{"formula": "RhSb", "sg": "Pnma", "case": "(101) surface, ending in Sb over Rh2Sb", "xc": "r²SCAN", "isotropic part of the surface stress tensor (positive for tension) [N/m]": 2.6}
{"formula": "PdS2O8", "sg": "C2/m", "case": "(110) face, O-terminated, with O and S beneath", "xc": "r2SCAN+rVV10", "isotropic part of the surface stress tensor (positive for tension) [N/m]": 0.1}
{"formula": "Rh3Te2", "sg": "Cmcm", "case": "(001) face, terminated by a half-occupied layer of Te, with Rh beneath", "xc": "r²SCAN", "isotropic part of the surface stress tensor (positive for tension) [N/m]": 0.8}
{"formula": "Ni3Ca2Ba2C5", "sg": "C2/m", "case": "(100) face, Ca-terminated, with C beneath", "xc": "r²SCAN", "isotropic part of the surface stress tensor (positive for tension) [N/m]": 1.1}
{"formula": "L12 AlTi3", "sg": "Pm-3m", "case": "(111) face, AlTi3-terminated, with AlTi3 beneath", "xc": "r²SCAN", "isotropic part of the surface stress tensor (positive for tension) [N/m]": 0.7}
{"formula": "Mg2Pd3Cu", "sg": "P-3m1", "case": "(10-10) surface, ending in MgPd over PdCu", "xc": "r²SCAN", "isotropic part of the surface stress tensor (positive for tension) [N/m]": 2.0}
{"formula": "Heusler Ni2HfAl", "sg": "Fm-3m", "case": "(111) surface, ending in half a plane of Al over Ni", "xc": "r²SCAN", "isotropic part of the surface stress tensor (positive for tension) [N/m]": 1.7}
{"formula": "C36 Zn2Hf", "case": "(10-10) face, terminated by a half-occupied layer of Zn, with Hf2Zn3 beneath", "xc": "r²SCAN", "isotropic part of the surface stress tensor (positive for tension) [N/m]": 1.3}